Simulation summary

## Rb2PtF6 [P-3m1, trigonal]
r²SCAN results
most intense Raman peak: 586 cm^-1
percentage share of the strongest Raman line in the spectrum's area: 36
Raman efficiency (strongest line): 100 ×10⁻⁹ per cm per sr
sum of the scattering efficiencies of all Raman lines: 290 ×10⁻⁹ per cm per sr
mean optical dielectric constant: 2.37

## ZnCrO4 [Cmcm], holes
r²SCAN with spin–orbit coupling results
maximum power factor divided by relaxation time at 300 K: 8.2 ×10¹⁰ W/(m K² s)
maximum power factor divided by relaxation time at 600 K: 25 ×10¹⁰ W/(m K² s)
maximum power factor divided by relaxation time at 900 K: 38 ×10¹⁰ W/(m K² s)